According to BEEF-vdW, a two-dimensional structure of AsGaSiTe (two layers, turned 180°, Te over Si) has a calculated energy band gap of 0.87 eV.
According to r2SCAN, VPdPt (space group Pmmn) (2 + 2 superlattice) has a calculated energy band gap of 0.00 eV.
According to r2SCAN, PdV2 (space group #129) has a calculated energy band gap of 0.00 eV.
At the SCAN+rVV10 level, MgMnMo2O8 (space group P-1) (2 + 2 superlattice) (remark: not the ground state) shows a calculated energy band gap of 0.90 eV.
At the HSE06 level, CsNaZn2As2 (space group P4mm) shows a calculated energy band gap of 0.80 eV.
At the HSE12s level, PtSSe3Sn (space group #8) shows a calculated energy band gap of 1.17 eV.
According to PBEsol+D3(BJ), wurtzite cadmium sulfide has a calculated energy band gap of 1.14 eV. Experiment gives it a band gap of 2.4 eV (greenockite).
According to r2SCAN, N2Sc3Y3Zn2 (space group #166) (1 + 1 superlattice) has a calculated energy band gap of 0.00 eV.
According to GW (G0W0 from PBEsol), hexagonal close-packed aluminum has a calculated energy band gap of 0.00 eV. Experiment gives Al (Fm-3m) a band gap of 0 eV (a metal, no gap).
According to CAM-B3LYP, LiAuP2 (space group Cc) (remark: doubtful: the step to a band edge, which was taken from another method's bands, may not hold here) has a calculated energy band gap of 3.07 eV.
According to PBEsol+DMFT, Al4Co3Mn (space group #123) has a calculated energy band gap of 0.00 eV.
According to HSE06, AlAg (space group P-6m2) (3 + 3 superlattice) has a calculated energy band gap of 0.00 eV.
At the PBEsol+DMFT level, Fe2SiV (space group #216) shows a calculated energy band gap of 0.00 eV.
At the HSE06 level, Na2SrCaSb2 (space group P-4m2) (1 + 1 superlattice) shows a calculated energy band gap of 2.23 eV.
At the r2SCAN0 level, GePtTe (space group #198) shows a calculated energy band gap of 1.23 eV.
According to PBEsol+DMFT, FeHfZn4 (space group #216) has a calculated energy band gap of 0.46 eV.
At the HSE06 level, As2ScSm (space group #166) shows a calculated energy band gap of 0.00 eV.
According to PBEsol, AlGaN2 (space group #115) (3 + 3 superlattice) has a calculated energy band gap of 2.59 eV.
At the r2SCAN level, Hf3Nb3Sn2 (space group #155) (1 + 1 superlattice) shows a calculated energy band gap of 0.00 eV.
At the HSE06 level, Fe6NSc2 (space group #123) shows a calculated energy band gap of 0.00 eV.
According to r2SCAN, Cu4Rh (space group #87) has a calculated energy band gap of 0.00 eV.
At the optB86b-vdW level, CoFeGe2Mn4 (space group #115) (2 + 2 superlattice) (remark: doubtful) shows a calculated energy band gap of 0.00 eV.
According to PBEsol, HfZrB4 (space group P6/mmm) (2 + 2 superlattice) has a calculated energy band gap of 0.00 eV.
According to HISS, rock salt potassium chloride (space group #225) has a calculated energy band gap of 7.19 eV. In the lab, it shows a band gap of 8.5 eV (NaCl structure, approximate value).